First-principles data

Ba3Ru2O9 (space group R-3m) was studied in r2SCAN+U, where its B0 equals 106 GPa. A (110)-oriented surface of Mg3ZnTe4 (space group P-43m) (atoms: as cut) was studied in r2SCAN+rVV10 (remark: from the mean of two faces 0.4 eV apart), where its ionization potential (semilocal DFT) equals 5.23 eV and its CBM depth below vacuum (semi-local functional) equals 2.82 eV. Within r2SCAN, LiBa3Zn4ScSi4TeO20 (space group C2) is found to have a volume of 13.4 Å³ per atom. Sc3P2 (space group Pnma) was studied in r2SCAN+rVV10, where its formation enthalpy equals -1.44 eV/atom. Within r2SCAN+rVV10, K2AuGa (space group P4/nmm) is found to have a modulus of rigidity of 7 GPa and an E of 17 GPa. Within r2SCAN+rVV10, Ga2TeS2 (space group Cc) is found to have a formation enthalpy of -0.62 eV/atom. Within r2SCAN, TiRhAl5 (space group P4/mmm) is found to have a formation enthalpy of -0.61 eV/atom. Within RPBE, a (001)-oriented surface of Er2Rh2Al (space group Immm) is found to have a RPBE adsorption energy of C of 2.60 eV. Zr4AlN2 (space group Cmcm) was studied in PBEsol, where its net magnetization equals 0.00 μB per atom. Within rev-vdW-DF2, alpha-tin monoselenide (space group Pnma) is found to have a net magnetization of 0.00 μB per atom. corundum-type indium(III) oxide (space group R-3c) was studied in r2SCAN, where its ρ equals 7.23 g/cm3 and its atomization energy per atom equals 4.49 eV/atom. When it is measured, the density is 7.3115 g/cm³ (α, corundum). When In2O3 (cubic, Ia-3) is measured, the cohesive energy is 2152 kJ/mol (atomization energy at 0 K). The (100) surface of La3Tb (space group I4/mmm) was studied in r2SCAN, where its workfunction equals 2.75 eV.